| Compound | Case | Theory | Remark | Result |
|---|---|---|---|---|
| clean Ta(110) single-crystal surface | ordered monolayer of the carboxylic acid C12H24O3 (R-COOH → RCOO* + ½ H2, R = 11-hydroxyundecyl), 4.35 molecules per nm², 1 per cell | BEEF-vdW on rev-vdW-DF2 geometries | this kind of calculation missed its lab check; such changes were mostly too negative; a carboxylate has bent over, and binds through its carbon too | change in work function after coating (Δφ) -1.09 eV |
| H diffusion along the Σ17 (410)[001] symmetric tilt grain boundary in fcc Cu | - | DFT-r2SCAN | this method missed its lab check | diffusion barrier of interstitial H along [001] 0.16 eV; diffusion barrier of interstitial H along [1-40] 0.55 eV |
| rearranged form of amorphous HfO2 with F, then modified (O replaced by 2 F: 3.3 per nm²) | recoil ejection of HfF from the surface, kick along the outward normal to the group HfF as a whole, which has 6 Hf-F bonds to the surface and whose Hf lies 1.82 Å below the highest atom, 1.19 nm² cell at 0 K, one trajectory after a recoil of 15.9 eV, the departing fragment being the kicked atoms with any ligands that hung on them, less any that have broken away | r²SCAN molecular dynamics | may be off, as the trajectory didn't conserve energy well; a learned potential made the glass | peak binding force on the escaping fragment 8.06 eV/Å; upward displacement of the departing fragment at the peak retarding force 1.34 Å |
| out-of-plane pair of neighboring C_S substitutions in unsupported monolayer 2H-WS2 | - | DFT-HSE06 | such values missed their lab check | (+1/0) thermodynamic transition level above the valence band edge -0.13 eV; (+1/0) thermodynamic transition level below the conduction band edge 2.49 eV; vacuum-aligned ε(+1/0) -6.24 eV; (0/−1) thermodynamic transition level above the valence band edge 1.05 eV; (0/−1) thermodynamic transition level below the conduction band edge 1.31 eV; vacuum-aligned ε(0/-1) -5.06 eV |